Calculated properties

Pb4GeSn3 [No. 38], (010) biaxial strain, ε = -2.4% / HSE06 / density of states within about 0.2 eV of the Fermi level: 0.114 states/eV per atom / energy relative to the unstrained cell: 9.725 meV/atom / mean in-plane stress, positive in tension: -1.801 GPa
ZnRhF6 (zinc rhodium fluoride) [No. 148] / OFR2 / density of states within about 0.2 eV of the Fermi level: 0.747 states/eV per atom / spin polarisation near the Fermi level: -94.69 % / largest spin moment on one atom: 0.656 μB
GaAlNSb [No. 115] / LDA / density of states within about 0.2 eV of the Fermi level: 0.340 states/eV per atom
Ni2SnSb [P-6m2] / HSE06 / density of states within about 0.2 eV of the Fermi level: 0.362 states/eV per atom / mean Fermi velocity: 8.878 10⁵ m/s
Sr2SnPbSi [Pm], on the lattice of Sr2SnSiGe / r2SCAN+SOC / density of states within about 0.2 eV of the Fermi level: 0.290 states/eV per atom
MgAuAgIn [F-43m], on the lattice of MgIrAgIn / r2SCAN / density of states within about 0.2 eV of the Fermi level: 0.196 states/eV per atom / mean Fermi velocity: 14.48 10⁵ m/s / Drude plasma energy (mean over directions): 7.964 eV / resistivity times mean free path, ρλ (mean over directions): 11.56 10⁻¹⁶ Ω m²
intermetallic TiTaAl6 [No. 12] / LDA / density of states within about 0.2 eV of the Fermi level: 0.320 states/eV per atom
TaNi [Cmcm] / TM / density of states within about 0.2 eV of the Fermi level: 0.846 states/eV per atom / mean Fermi velocity: 2.556 10⁵ m/s
HfNb2TaC4 (hafnium niobium tantalum carbide) [No. 10] / WC / density of states within about 0.2 eV of the Fermi level: 0.342 states/eV per atom
intermetallic ZrAl2 [No. 191] / TM / density of states within about 0.2 eV of the Fermi level: 0.385 states/eV per atom / mean Fermi velocity: 6.399 10⁵ m/s
intermetallic InZrAg [No. 194] / r2SCAN / density of states within about 0.2 eV of the Fermi level: 0.744 states/eV per atom / Drude plasma energy (mean over directions): 4.453 eV / Drude plasma energy (in the basal plane): 2.740 eV / Drude plasma energy (along c): 6.669 eV / resistivity times mean free path, ρλ (mean over directions): 11.89 10⁻¹⁶ Ω m² / resistivity times mean free path, ρλ (in the basal plane): 31.08 10⁻¹⁶ Ω m²
LaIrP (lanthanum iridium phosphide) [No. 109] / r2SCAN+rVV10 / density of states within about 0.2 eV of the Fermi level: 0.569 states/eV per atom